Simulation summary

anti-PbCl2-type rubidium sulfide by r²SCAN+rVV10 → stiffness coefficient c11 22.2 GPa, stiffness coefficient c12 13.3 GPa, stiffness coefficient c13 13.4 GPa, stiffness coefficient c22 30.7 GPa, stiffness coefficient c23 16.2 GPa, stiffness coefficient c33 35.4 GPa
SnO2 (Pbcn) by r2SCAN → stiffness coefficient c44 93.3 GPa, stiffness coefficient c55 119 GPa, stiffness coefficient c66 141 GPa
triclinic La5NiO16Re3 (#2) by r²SCAN+U → stiffness coefficient c11 238 GPa, stiffness coefficient c12 123 GPa, stiffness coefficient c13 119 GPa, stiffness coefficient c22 236 GPa, stiffness coefficient c23 123 GPa, stiffness coefficient c33 198 GPa
Ti5N2 (C2/c) by r2SCAN → stiffness coefficient c46 4.0 GPa